At the r2SCAN+rVV10 level, ZrTeI in Pmn21 shows a volume of 32.0 Å³ per atom. At the HSE06 level, the sodium zinc aluminum sulfide NaZn3AlS5 in Cmc21 shows a calculated direct gap E_g^dir of 3.18 eV.